At the PBEsol on r2SCAN geometries level, an extra Na atom in amorphous W50Si20N30 (relaxed from the largest voids, mean over sites) (remark: not checked against measurements; a learned potential made the glass; the glass settled further at some sites) shows an E_sol vs. bulk Na of 0.54 eV.
At the PBE0-D3(BJ) on r2SCAN+rVV10 geometries level, one Ne atom in a-MgSiO3 (most stable site in a single supercell, center 2.33 Å from the nearest unperturbed host atom, shortest guest–host distance d(Ne–O) = 2.54 Å) (remark: not checked against measurements; a learned potential made the glass) shows a ΔE_sol (free gas → dissolved state, negative if exothermic) of 0.22 eV.
At the PBEsol on r2SCAN geometries level, Mo on Si's site in TiSi in Pnma (rich limits set by the pure elements or spontaneous vacancies, ignoring other compounds) (remark: not checked against measurements) shows a solution energy of Mo under Ti-rich conditions, relative to bulk Mo of 1.33 eV and a solution energy of Mo under Si-rich conditions, relative to bulk Mo of 3.03 eV.
According to r²SCAN, N at a vacancy trap on the Mo sublattice of molybdenum monophosphide (MoP) in #187 (3 P and 1 Mo around N, counting Mo vacancy formation relative to pure Mo, N supplied by NH3 with loss of H2) (remark: not checked against measurements) has an E_sol (no ZPE) of 4.92 eV and an E_sol (with ZPE) of 4.50 eV.
According to optB86b-vdW on r2SCAN geometries, C-site Ga (Ga_C) in Al1 C1 Ti2 in #194 (remark: not checked against measurements) has a Ga impurity formation energy, referenced to bulk Ga and diamond of 4.80 eV.
According to r²SCAN, interstitial Au in Ta5N6 in P63/mcm (remark: not checked against measurements; the ideal crystal is unstable in this method) has an E_sol(Au) vs. bulk Au of 5.96 eV.
At the PBE0-D3(BJ) on r2SCAN+rVV10 geometries level, one He atom in amorphous Y2Si2O7 (at one cell's lowest site, centred 2.57 Å from the nearest atom of the undisturbed glass, closest contact He to O 2.60 Å) (remark: not checked against measurements; a learned potential made the glass) shows a ΔE_sol (free gas → dissolved state, negative if exothermic) of 0.01 eV.
According to PBEsol on rescaled r2SCAN geometries, interstitial C in Ta4N5 in I4/m (most stable site, C next to 1 N, host N displaced off the lattice sites, C taken from diamond) (remark: not checked against measurements) has an E_sol (no ZPE) of 3.41 eV.
At the PBEsol on r2SCAN geometries level, Ti-site Sn (Sn_Ti) in Al1 N1 Ti2 in #194 (remark: not checked against measurements) shows a solution energy of Sn relative to bulk Sn and bulk Ti of 3.97 eV.
According to r2SCAN+rVV10 on r2SCAN geometries, one additional Ga atom in a low-density amorphous SiO2 network (q = +1, EF = Eg/2 above the VBM, average of the lowest-energy sites of all cells) (remark: not checked against measurements; the glass is a bond-switching model) has an E_sol vs. bulk Ga of 1.05 eV and a formation energy with μ_Ga set to the energy of an isolated Ga atom of -1.98 eV.
According to RPBE on r2SCAN geometries, Mo-site Sb (Sb_Mo) in molybdenum hemicarbide (Mo2C) in #60 (chemical potentials bounded by the elemental phases or spontaneous vacancy formation, competing compounds not considered) (remark: not checked against measurements) has a solution energy of Sb under Mo-rich conditions, relative to bulk Sb of 4.00 eV and a solution energy of Sb under C-rich conditions, relative to bulk Sb of 3.72 eV.
At the optB86b-vdW on r2SCAN geometries level, Mo-site Zn (Zn_Mo) in molybdenum monocarbide (MoC) in #187 (chemical potentials bounded by the elemental phases or spontaneous vacancy formation, competing compounds not considered) (remark: not checked against measurements) shows a solution energy of Zn under Mo-rich conditions, relative to bulk Zn of 4.21 eV and a solution energy of Zn under C-rich conditions, relative to bulk Zn of 3.76 eV.
According to r2SCAN+rVV10 on r2SCAN geometries, an extra Mo atom in amorphous SiO2 of low density (charge +2, Fermi level at mid-gap, mean over cells' lowest sites) (remark: not checked against measurements; the glass is a bond-switching model) has an E_sol vs. bulk Mo of 5.15 eV and a formation energy with μ_Mo set to the energy of an isolated Mo atom of -0.84 eV.
According to RPBE on r2SCAN geometries, C-site Sb (Sb_C) in hafnium(IV) carbide (HfC) in #225 (remark: not checked against measurements) has a Sb impurity formation energy, referenced to bulk Sb and diamond of 6.03 eV.
According to r²SCAN, N-site Bi (Bi_N) in zirconium(III) nitride (ZrN) in #225 (remark: not checked against measurements) has a dissolution energy of Bi with bulk Bi and N2 as reference states of 11.44 eV.
According to HSE06 on r2SCAN geometries, an added Ru atom in a-TiSi2O6 (q = +3, EF = Eg/2 above the VBM, average of the lowest-energy sites of all cells) (remark: not checked against measurements; a learned potential made the glass) has a formation energy with μ_Ru set to the energy of an isolated Ru atom of -2.75 eV.